Computed values

## non-crystalline InGaZnO4, O atom (bonded to 1 In and 2 Ga; to 1 In, 1 Ga and 1 Zn without the defect; 3.94 Å from the defect) at interstitial H (charge -1; as a hydroxyl; nearest metals Ga at 2.4 Å, Zn at 2.7 Å, In at 2.7 Å, Ga at 2.9 Å and Ga at 3.0 Å)
LAK on r2SCAN geometries results
remark: such values missed their lab check; a learned potential made the glass; metals trap two of the electrons, and in HSE06 such forms are almost never as stable as charge +1; includes a lasting rearrangement of the glass
¹⁷O quadrupolar coupling constant C_Q: 5.06 MHz